Mn4CuO8 (R-3m) by PET-OMat-S (machine-learned potential) => mean atomic volume 11.7 Å^3/atom